First-principles data

At the r²SCAN+U level, the calcium manganese oxide CaMn4O8 (space group P-1) shows a compression modulus of 96 GPa.
At the DFT (r2SCAN) level, ordered Ga0.875Al0.125P (space group F-43m) shows a compression modulus of 88 GPa.
According to r²SCAN+rVV10, the scandium titanium oxide ScTiO (space group P4/nmm) has a compression modulus of 152 GPa.
According to r²SCAN+rVV10, the thallium magnesium fluoride Tl2MgF8 (space group C2/m) has a compression modulus of 79 GPa.